the Mg-Pt-Ag compound MgPt2Ag (I4/mmm) was studied in DFT-r2SCAN, where its total DOS at the Fermi energy calculated with SOC equals 0.35 per eV per atom.

Within DFT-r2SCAN, the Ca-La-Mg-Sn compound CaLaMgSn (F-43m) is found to have a total DOS at the Fermi energy calculated with SOC of 0.85 per eV per atom.

Within DFT-r2SCAN, the La-Ir-Pt compound La4IrPt (C2/c) is found to have a total DOS at the Fermi energy calculated with SOC of 1.03 per eV per atom and a cohesive energy with SOC of 5.23 eV per atom.

Within DFT-r2SCAN, the La-Pd-Pt-Sn compound La3PdPt2Sn3 (P-62m) is found to have a total DOS at the Fermi energy calculated with SOC of 0.34 per eV per atom.